With BLYP, we obtain for CoZnTe2 [P-4m2] ((001) biaxial strain, ε∥ = +3%, ε⊥ = 0) a largest spin moment on one atom of 1.930 μB.